{"compound": "tetragonal Cr2Ga", "space_group": "I4/mmm, No. 139", "system": "(105) facet", "method": "r²SCAN", "work function φ [eV]": 4.38}
{"compound": "inverse spinel diiron nickel tetraoxide", "space_group": "P4122, No. 91", "system": "(210) facet", "method": "r²SCAN+U", "surface energy σ [J m-2]": 1.59}
{"compound": "orthorhombic KCuSe2", "space_group": "Pmmm, No. 47", "system": "(011) facet", "method": "r²SCAN+rVV10", "surface energy σ [J m-2]": 0.31}
{"compound": "C15 TiCo2", "space_group": "Fd-3m", "method": "r²SCAN", "bulk modulus B_0 [GPa]": 178}
{"compound": "hexagonal La2In", "space_group": "P-6m2, No. 187", "method": "r²SCAN", "bulk modulus B_0 [GPa]": 41}
{"compound": "rhombohedral Cd4ZnTe5", "space_group": "R3m, No. 160", "method": "G0W0 from r²SCAN (with r²SCAN's spin-orbit coupling added)", "calculated minimum direct band gap (G0W0+SOC) [eV]": 1.52, "calculated difference between the direct and fundamental band gaps (G0W0+SOC) [eV]": 0.00}
{"compound": "monoclinic SbAs3Te6", "space_group": "P21/m, No. 11", "method": "r²SCAN+rVV10", "mass density [g/cm³]": 5.90, "signed distance to the hull of all other phases (positive above) [meV/atom]": 31, "cohesive energy (E_coh) [eV atom⁻¹]": 2.71}
{"compound": "monoclinic Sr6Mg7H26", "space_group": "C2/m, No. 12", "method": "r²SCAN", "mass density [g/cm³]": 2.60, "signed distance to the hull of all other phases (positive above) [meV/atom]": 3, "cohesive energy (E_coh) [eV atom⁻¹]": 2.61}